PBE run on InGaAsSb (R3m), (11-20) surface, 8.8 Å film finished: mean nearest-neighbor separation = 2.576 angstrom, vertical distance between the film's topmost and bottommost nuclei = 7.210 angstrom, minimum nearest-neighbour distance = 2.455 angstrom
LDA run on CrB4 (chromium tetraboride) (#71), (110)-oriented surface, 4.8 Å thin film (remark: doubtful) finished: mean nearest-neighbor separation = 1.735 angstrom, vertical distance between the film's topmost and bottommost nuclei = 3.089 angstrom, minimum nearest-neighbour distance = 1.631 angstrom
PBEsol run on ZnMgO2 (#156), (11-20)-oriented surface, 9.8 Å thin film finished: mean nearest-neighbor separation = 1.926 angstrom, vertical distance between the film's topmost and bottommost nuclei = 8.206 angstrom, minimum nearest-neighbour distance = 1.863 angstrom
PBEsol run on FeB-type zirconium monogermanide, (100)-oriented surface, 10.5 Å thin film finished: mean nearest-neighbor separation = 2.653 angstrom, vertical distance between the film's topmost and bottommost nuclei = 8.801 angstrom, minimum nearest-neighbour distance = 2.592 angstrom
PBEsol run on BaGa2As2 (P21/c), (010) surface, 4.9 Å film finished: mean nearest-neighbor separation = 2.559 angstrom, vertical distance between the film's topmost and bottommost nuclei = 3.484 angstrom, minimum nearest-neighbour distance = 2.393 angstrom
r2SCAN run on BeZn2SSe2 (P3m1), (11-20) surface, 3.8 Å film finished: mean nearest-neighbor separation = 2.199 angstrom, vertical distance between the film's topmost and bottommost nuclei = 2.554 angstrom, minimum nearest-neighbour distance = 2.004 angstrom
PBE+D3(BJ) run on TiHfN2Cl2 (#11), 2D form, 2-layer-thick film finished: mean nearest-neighbor separation = 2.187 angstrom, thickness d from the bottommost to the topmost atom = 13.64 angstrom, mean layer spacing = 7.935 angstrom
PBE+D3(BJ) run on VScTe10 (#38), 2D form, 2-layer-thick film finished: mean nearest-neighbor separation = 2.822 angstrom, thickness d from the bottommost to the topmost atom = 12.35 angstrom, mean layer spacing = 7.160 angstrom
PBE run on AlScN2 (#123), (110)-oriented surface, 4.3 Å thin film finished: mean nearest-neighbor separation = 2.055 angstrom, vertical distance between the film's topmost and bottommost nuclei = 2.272 angstrom, minimum nearest-neighbour distance = 1.946 angstrom
PBEsol run on ScTaPt2 (Amm2), (010) surface, 8.7 Å film finished: mean nearest-neighbor separation = 2.653 angstrom, vertical distance between the film's topmost and bottommost nuclei = 7.513 angstrom, minimum nearest-neighbour distance = 2.582 angstrom
PBEsol run on MnNi (#166), (10-10)-oriented surface, 6.3 Å thin film (remark: doubtful) finished: mean nearest-neighbor separation = 2.335 angstrom, vertical distance between the film's topmost and bottommost nuclei = 5.298 angstrom, minimum nearest-neighbour distance = 2.241 angstrom
PBEsol run on VGe2Sb (#160), (11-20)-oriented surface, 5.5 Å thin film finished: mean nearest-neighbor separation = 2.515 angstrom, vertical distance between the film's topmost and bottommost nuclei = 4.428 angstrom, minimum nearest-neighbour distance = 2.283 angstrom